aqueous [MoF4(H2O)2]⁻ ion, octahedral, spin multiplicity 4; B3LYP-D4/C-PCM with 12 explicit outer waters; average molybdenum–fluorine bond length: 2.056 Å; mean molybdenum–oxygen distance for inner-sphere water ligands: 2.181 Å; number of H-bonds donated by the solute to the outer waters: 4; no. of H-bonds accepted from outer H₂O: 7
aqueous species MoF2(OH)4²⁻, triplet state, octahedral geometry; B3LYP-D4/C-PCM with 12 explicit outer waters; average molybdenum–fluorine bond length: 2.058 Å; mean Mo–O(hydroxo) distance: 2.012 Å; number of H-bonds donated by the solute to the outer waters: 4; no. of H-bonds accepted from outer H₂O: 9